We ran r2SCAN meta-GGA on Zr4AuC2Bi (P-6m2) and found that its per-atom electron population of the occupied Bi(6s) states is 1.7, its normalized first moment of the occupied Bi 6s projected density of states about E_F is -11.83 eV, its per-atom electron population of the occupied Bi(6p) states is 3.4 and its normalized first moment of the occupied Bi 6p projected density of states about E_F is -3.72 eV.
We ran r2SCAN meta-GGA on AuPd9Cr2 (P4/mmm) and found that its density of states at the Fermi level with spin-orbit coupling is 1.38 per eV per atom.